We ran PBEsol on HSE06 geometries on the vacancy-sulfur pair (V(Si)–S(O)) in low quartz (SiO₂) (charge -1, spin 1/2, about C1 symmetry, nucleus: O with 2 Si at 1.61 to 1.65 Å, 4.6 Å from the atom with the most spin) (remark: this charge is never the stable one) and found that its ¹⁷O hyperfine coupling (A_xx + A_yy + A_zz)/3 is -4.49 MHz, its ¹⁷O anisotropic HFCC A_aniso (A∥ = A_iso + 2A_aniso) is -2.45 MHz, its quadrupolar coupling constant χ of oxygen-17 is -5.07 MHz and its N↑ − N↓ in the atom's Voronoi cell is 0.015 electrons. We ran r2SCAN on HSE06 geometries on Si on Hf's site next to Si on Hf's site in HfSiO4 (I41/amd) (charge +2, spin 1, about C1 symmetry, nucleus: O with 1 Si at 1.67 Å and 1 Hf at 2.16 Å, 2.84 Å from the atom with the most spin) (remark: in a test radical the isotropic part was over 25% off the all-electron value) and found that its ¹⁷O hyperfine coupling (A_xx + A_yy + A_zz)/3 is -49.4 MHz and its ¹⁷O anisotropic HFCC A_aniso (A∥ = A_iso + 2A_aniso) is -57.0 MHz.